{"compound": "monoclinic Sc4H11F", "space_group": "Cm", "system": "neutral vacancy on the scandium sublattice (next to 11 H), supercell size: 32 atoms", "method": "r²SCAN", "mean outward NN displacement Δr around the defect [Å]": -0.229, "maximum atomic displacement in the host lattice [Å]": 1.688}
{"compound": "tetragonal CaY2O2(101)", "space_group": "I4/mmm", "system": "11.3-Å-thick slab", "method": "DFT-LDA", "remark": "doubtful", "electronic DOS in a window of about ±0.2 eV centered on the Fermi energy [states/eV per atom]": 0.765}
{"compound": "cubic Ca4PoTe3", "space_group": "Pm-3m", "method": "GAM", "electron band mass [m₀]": 0.40}
{"compound": "orthorhombic Sr2Au4AgZn3", "space_group": "C222", "system": "cobalt atom occupying a zinc lattice site (5-fold site), 1 out of 9", "method": "DFT-LDA", "remark": "doubtful: it includes the strain energy of another functional's geometry", "substitutional energy [eV]": 1.7}
{"compound": "trigonal TiCo2P2", "space_group": "P-3m1", "method": "GGA-PBEsol", "remark": "without LO-TO splitting", "ω_max(Γ) [1/cm]": 437}
{"compound": "Sr2Sn2Bi", "system": "(110) film, about 9 Å thick (on the ordered crystal's own axes), with Ge for the outermost Sn", "method": "HSE", "WF [eV]": 3.1}
{"compound": "rhombohedral InGa4NAs4(11-20)", "space_group": "R3m", "system": "5.9-Å-thick slab", "method": "GGA-PBEsol", "electron affinity χ [eV]": 4.6}
{"compound": "tetragonal Ba2Ti2O5", "space_group": "P4/mmm", "method": "r²SCAN+rVV10", "electronic DOS in a window of about ±0.4 eV centered on the Fermi energy [states/eV per atom]": 0.363}
{"compound": "monoclinic Cs2BaCd2O4", "space_group": "C2/m", "method": "HSE", "computed band gap [eV]": 2.8}
{"compound": "tetragonal V4Al3(100)", "space_group": "I4/mmm", "system": "4.7-Å-thick slab", "method": "r²SCAN", "specific surface energy [J/m2]": 2.5}
{"compound": "cubic Mn8FeNi3As4", "space_group": "P-43m", "method": "PBEsol+DMFT", "largest persistent d-electron local moment in the paramagnet [μB]": 3.007, "largest unscreened (instantaneous) d-shell local moment [μB]": 3.264}
{"compound": "monoclinic AuSn4Sb(010)", "space_group": "C2/c", "system": "8.7-Å-thick slab", "method": "r²SCAN", "remark": "doubtful", "electronic DOS in a window of about ±0.2 eV centered on the Fermi energy [states/eV per atom]": 0.512}
{"compound": "monoclinic Ta2WMo2Si3", "space_group": "C2/c", "system": "lead atom occupying a tantalum lattice site, 1 out of 8", "method": "r²SCAN+SOC", "electronic DOS in a window of about ±0.4 eV centered on the Fermi energy [states/eV per atom]": 0.507}
{"compound": "tetragonal La3Co2Si2N3", "space_group": "I4/mmm", "method": "HSE", "remark": "doubtful: it includes the strain energy of another functional's geometry", "ΔHf [eV per atom]": -1.1}
{"compound": "monoclinic CrSb3Se6S2", "space_group": "C2/m", "method": "revTPSS", "computed band gap [eV]": 0.0}
{"compound": "monoclinic VMoAs4(010)", "space_group": "Cm", "system": "9.8-Å-thick slab", "method": "r²SCAN+SOC", "electronic DOS in a window of about ±0.2 eV centered on the Fermi energy [states/eV per atom]": 0.435}
{"compound": "tetragonal SrRuGa", "space_group": "P4/nmm", "method": "MS1", "remark": "doubtful: it includes the strain energy of another functional's geometry", "ΔHf [eV per atom]": -0.3}
{"compound": "trigonal BaAl2Ti2O8", "space_group": "P-3", "system": "germanium atom occupying an aluminum lattice site, 1 out of 4", "method": "r²SCAN", "computed largest gap near EF [eV]": 4.648, "computed HOMO-LUMO gap [eV]": 0.000}
{"compound": "NbW3Se5Te3", "space_group": "Cm", "system": "neutral Se vacancy (site 1 of 5), 24-atom cell, from the pure elements", "method": "rVV10", "remark": "doubtful: it relaxed to a cell whose proportions differ from the given one's by over 8%", "E_form [eV]": 3.1}
{"compound": "CdHg2Zn2Se5", "space_group": "Imm2", "system": "(010) surface, 8.3 Å film", "method": "HSE", "computed band gap [eV]": 1.7}
{"compound": "trigonal Ag4CuIn", "space_group": "P3m1", "system": "neutral vacancy on the silver sublattice (site 4 of 4), pure-element reservoirs, 24-atom supercell", "method": "r²SCAN+SOC", "remark": "doubtful: it includes the strain energy of another functional's geometry", "E_form [eV]": 0.9}
{"compound": "tetragonal TiRuRhZn", "space_group": "P4mm", "method": "GGA-PBEsol", "ΔHf [eV per atom]": -0.6}
{"compound": "monoclinic AuO", "space_group": "P2_1/c", "method": "HSE", "a-axis lattice constant [Å]": 5.894, "unit-cell parameter b [Å]": 3.867, "unit-cell parameter c [Å]": 5.582}
{"compound": "monoclinic Ga4Ge4Te3S", "space_group": "Pm", "method": "rev-vdW-DF2", "density [g/cm³]": 5.046, "mean nearest-neighbour (NN) spacing [Å]": 2.497, "a-axis lattice constant [Å]": 6.953, "unit-cell parameter b [Å]": 4.035, "unit-cell parameter c [Å]": 11.77, "conventional-cell β [deg]": 101.1}